| Crystal | Space group | System | Functional | Remark | Result | expt. |
|---|---|---|---|---|---|---|
| cadmium arsenide (CdAs) | Pbca | neutral As vacancy (V_{As}), As-rich | r²SCAN | - | defect formation energy without geometry optimisation 2.46 eV | - |
| thorium oxyselenide (ThOSe) | P4/nmm | interstitial Th (Thᵢ) | HSE | - | trap level E_t − E_v (4+/3+) 1.25 eV; trap depth E_c − E_t (4+/3+) 0.36 eV; trap level E_t − E_v (3+/2+) 1.52 eV; trap depth E_c − E_t (3+/2+) 0.09 eV | - |
| ZnₓMg₁₋ₓAl₂O₄ (x = 0.125) | Fd3̄m | random-alloy phase | HSE | - | theoretical VBM–CBM gap 6.9 eV | - |
| diamond cubic Si | Fd-3m | P on Si's site next to a vacancy of Si | r²SCAN | the host may rearrange around v_Si(-2) | E_b for P_{Si}⁺ + V_{Si}²⁻ → (P_{Si}-V_{Si})⁻ (energy cost of separating the pair) 1.45 eV | - |
| AgCuZnSnSe4 | I-4 | Sn vacancy | r²SCAN+rVV10 with HSE06 band edges | further charges may be stable | trap level E_t − E_v (2+/+) 0.18 eV; trap depth E_c − E_t (2+/+) 0.60 eV; trap level E_t − E_v (+/0) 0.34 eV; trap depth E_c − E_t (+/0) 0.45 eV | - |
| Al₈C₃N₄ | R3̄m | isolated Te impurity | r²SCAN | it replaces N | ΔH_sol at saturation 3.06 eV; solute misfit volume 22.6 Å³ per solute atom | - |
| molybdenyl nitrate (MoO₂(NO₃)₂) | P2₁/c | - | r²SCAN+rVV10 | - | formation energy relative to the convex hull 0.0 meV per atom; cohesive energy E_c 4.39 eV per atom; mass per unit volume 2.89 g cm⁻³ | - |
| α-silicon nitride | - | - | r²SCAN | - | formation energy relative to the convex hull 0.0 meV per atom; cohesive energy E_c 6.02 eV per atom; mass per unit volume 3.19 g cm⁻³ | cohesive energy = 3993.2 kJ/mol (α), density = 3.2 g/cm³ (α, 300 K) |
| X1 phase YSO | - | (010) surface plane, terminated by O over Y₂O₂ | r²SCAN | - | height of occupied surface states above the valence-band maximum (VBM) 0.42 eV; E_CBM − E_SS (lowest unoccupied surface state) 0.44 eV; isotropic surface stress f (tensile positive) 1.8 N/m | - |
| m-hafnia | - | C-for-O substitution complexed with a Ca-for-Hf substitution (C_{O}–Ca_{Hf}) | HSE | the host may rearrange around C_O–Ca_Hf(+4) | total magnetization for charge state q = +4 0 Bohr magnetons | - |
| GaAlN2 | Pmc21 | (100) surface, ending in GaN over AlN, from the bulk band edges | r²SCAN | - | CBM depth below vacuum 2.8 eV | - |
| Ce₄NS₃Cl₃ | Cmc2₁ | (010) surface plane, terminated by S over 2 Cl, from the bulk band edges | r²SCAN | - | CBM depth below vacuum 3.7 eV | - |
| Sc-Au compound ScAu | Pm3̄m | (100) surface plane, terminated by Sc over Au | r²SCAN | - | work function φ 3.6 eV | - |
| SrHfₓRu₁₋ₓO₃ (x = 0.75) | I4/mcm | random-alloy phase | r²SCAN | The cell didn't keep the structure that is given, since the atoms of one kind of site moved 0.27 Å together, so its values are those of a distorted form | average Hf–O bond length 2.07 Å; average Ru–O bond length 2.01 Å | - |
| Cu₃AsS₄ | P4̄3m | isolated Pt impurity | r²SCAN | it replaces As | ΔH_sol at saturation 0.63 eV; solute misfit volume -3.3 Å³ per solute atom | - |
| CrGeOS | R3m | - | r²SCAN+rVV10 | - | bulk interlayer spacing 7.66 Å; minimum interatomic separation between neighbouring layers 3.52 Å | - |
| Zr3N4 | Pnma | S on N's site, site 4c at 0.36 0.25 0.48 | r²SCAN with HSE06 band edges | further charges may be stable | trap depth E_c − E_t (+/0) 0.01 eV | - |
| Co-Ga-Al compound Co₆GaAl₅ | Cmmm | (021) surface plane, terminated by a half layer of Ga over Co | r²SCAN | - | outward displacement of the outermost Ga atoms relative to the slab centre -0.06 Å | - |
| Zr-Rh-Sn compound ZrRhSn | P6̄2c | isolated Si impurity | r²SCAN | it replaces Sn | ΔH_sol at saturation 0.62 eV; solute misfit volume -7.7 Å³ per solute atom | - |
| calcium aluminum tin oxide (Ca₂Al₂Sn₂O₉) | Pbcn | Ca vacancy (V_{Ca}) | r²SCAN with HSE06 band edges | - | number of unpaired electrons in the -1 charge state 1; number of unpaired electrons in the -2 charge state 0.00 | - |
| tungsten(VI) oxide (WO₃) | P2₁/c | Co in an interstitial position (Coᵢ) | r²SCAN with HSE06 band edges | further charges may be stable | emission bandwidth at 300 K for electron capture by a center of charge +3 0.57 eV | - |
| 2H-MoS2 | P63/mmc | Ta on Mo's site next to a vacancy of Mo | HSE | Ta_Mo–v_Mo(-3) may not be converged; another spin is within 0.1 eV | total magnetization for charge state q = -3 2 Bohr magnetons | - |
| niobium rhodium gallium antimonide (Nb₂Rh₂GaSb) | I4̄2d | (001) surface plane, terminated by Nb₂GaSb over 2 Rh, from the bulk band edges | HSE | - | ionization energy 4.7 eV | - |
| lanthanum zinc arsenide (LaZn₃As₃) | Pnma | Al-for-Zn substitution (Al_{Zn}), site 4c at 0.05 0.25 0.77 | HSE | further charges may be stable | trap level E_t − E_v (+/0) 0.44 eV; trap depth E_c − E_t (+/0) 0.00 eV | - |
| niobium vanadium tungsten sulfide (NbVW₂S₈) | Pmm2 | (010) surface plane, terminated by 2 S over VW | r²SCAN+rVV10 | - | work function φ 6.1 eV | - |
| barium magnesium telluride (BaMgTe₂) | Pnma | Mg vacancy (V_{Mg}), in the growth that favours it most | r²SCAN+rVV10 with HSE06 band edges | - | midgap formation energy -0.03 eV | - |
| silver indium tungstate (AgInW₂O₈) | P2/c | O vacancy (V_{O}), site 4g at 0.15 0.13 0.62 | r²SCAN with HSE06 band edges | further charges may be stable | FWHM at 300 K of the luminescence from hole capture by a centre of charge +1 0.62 eV | - |
| Mg2Al2Se5 | P-3m1 | Mg vacancy | r²SCAN+rVV10 with HSE06 band edges | - | emission bandwidth at 300 K for electron capture by a center of charge -1 0.40 eV | - |
| nickel tantalum sulfide (NiTa₃S₆) | P6₃22 | (101̄0) surface plane, terminated by a half layer of Ta₂S₄ over NiTa₂S₄ | r²SCAN | - | atom-projected moment m of the Ni atoms closest to the surface 0.77 Bohr magnetons | - |
| bismuth titanate (Bi₄Ti₃O₁₂) | Pc | Sn-for-Bi substitution (Sn_{Bi}), site 2a at 0.45 0.25 0.74, in the growth that favours it most | r²SCAN with HSE06 band edges | - | midgap formation energy 0.82 eV | - |
| gold indium selenide (AuInSe₂) | P1̄ | - | r²SCAN+rVV10 | - | theoretical min. direct gap (incl. SOC) 1.27 eV | - |
| K2SrCu(NO2)6 | Fmmm | (100) surface, ending in 2 O over SrCuN4O4, from the bulk band edges | r²SCAN | - | ionization energy 5.4 eV | - |